First-principles data

Pt_Co in Ni5CoFe6 (space group P4/mmm, #123) (1 in 4) was studied in PBEsol, where its substitutional energy equals -0.42 eV.
Ge substituting for Ni in Ti2Ni (space group Fd-3m) (1 in 8) was studied in r²SCAN+rVV10, where its substitutional energy equals -0.64 eV.
Co_Cu in CuPt7 (space group Fm-3m, #225) (1 in 4) was studied in AM05 (remark: doubtful: it includes the strain energy of another functional's geometry), where its substitutional energy equals 0.43 eV.
Pt substituting for Co in CoSn2 (space group I4/mcm) (1 in 8) was studied in r2SCAN, where its substitutional energy equals -1.10 eV.
Ga_In in In2Ba2O5 (space group C2/m, #12) (1 in 8) was studied in r²SCAN+rVV10 (remark: doubtful: it includes the strain energy of another functional's geometry), where its substitutional energy equals -0.70 eV.
Within r²SCAN+SOC, Pb_W in α-WC (1 in 18) is found to have a substitutional energy of 8.12 eV.
Er_Hf in TiHfSi2O8 (space group Pm, #6) (1 in 4) was studied in PBEsol (remark: doubtful), where its substitutional energy equals 2.82 eV.
Within LDA, Bi_Sn (site 2 of 4) in Sn4GeS4Se6 (space group P3m1, #156) (1 in 12) (remark: doubtful: it includes the strain energy of another functional's geometry) is found to have a substitutional energy of 0.99 eV.